Simulation summary

HSEsol gives the (100) facet of Pb₂HfRuO₆ in I4/m (5.6 Å film) (remark: doubtful: the run may have ended in a false, metastable or unconverged electronic or spin state) a calculated VBM–CBM gap of 1.81 eV.
TASK predicts that nitrogen-site carbon (C_N) (site 3 of 3) in PbN₃Br in Pnma (1 in 24) has a total spin moment m_s of the cell of 0.999 μB and a maximum atom-resolved spin moment of 0.431 μB.
r2SCAN predicts that the (100) facet of IrNi₄ in I4/m (8.4 Å film) (remark: doubtful) has a WF of 4.76 eV.
WC gives Y₂Ni₆B in Fm3̄m (remark: doubtful: the average over energy may be far from the value at the Fermi level itself, and can even change the other way) a density of states within about 0.2 eV of the Fermi energy of 0.691 states/eV per atom.